- BeZn2STe2 (space group P63mc), +3% biaxial strain in the (11-20) plane, other dimensions held: r2SCAN meta-GGA ΔE vs. the undeformed cell 18.32 meV/atom, direction-averaged in-plane stress σ$_{ip}$ (positive for tension) 3.887 GPa
- LiNbO3-type SnZnO$_{3}$, +3% equibiaxial strain in (11$\bar{2}$0), other strain components zero: BLYP ΔE vs. the undeformed cell 20.21 meV/atom, direction-averaged in-plane stress σ$_{ip}$ (positive for tension) 8.472 GPa
- Sn$_{4}$HfS$_{6}$Se$_{4}$ (space group P3m1), -1.5% isotropic strain within the (0001) plane: r2SCAN+D3(BJ)-ATM ΔE vs. the undeformed cell 5.373 meV/atom, direction-averaged in-plane stress σ$_{ip}$ (positive for tension) -2.424 GPa
- Mg$_{2}$SiO$_{4}$ (space group Fd$\bar{3}$m), +3% isotropic strain within the (110) plane: r2SCAN+D4 ΔE vs. the undeformed cell 20.81 meV/atom, direction-averaged in-plane stress σ$_{ip}$ (positive for tension) 11.46 GPa
- Ga$_{5}$InSb$_{6}$ (space group R3), -2% isotropic strain within the (0001) plane: DFT (PBEsol) ΔE vs. the undeformed cell 8.837 meV/atom, direction-averaged in-plane stress σ$_{ip}$ (positive for tension) -2.479 GPa
- B3As2Sb (space group Imm2), -1.2% biaxial strain in the (010) plane: r2SCAN meta-GGA ΔE vs. the undeformed cell 4.564 meV/atom, direction-averaged in-plane stress σ$_{ip}$ (positive for tension) -4.045 GPa
- Mg$_{3}$HgTe$_{4}$ (space group Amm2), +1% uniaxial strain parallel to [001]: DFT (PBEsol) ΔE vs. the undeformed cell 0.212 meV/atom, uniaxial stress σ (positive in tension) 0.206 GPa
- GeSi$_{2}$ (space group P$\bar{3}$m1), +1% equibiaxial strain in (0001), other strain components zero: GFN1-xTB (tight binding) ΔE vs. the undeformed cell 2.631 meV/atom, direction-averaged in-plane stress σ$_{ip}$ (positive for tension) 1.795 GPa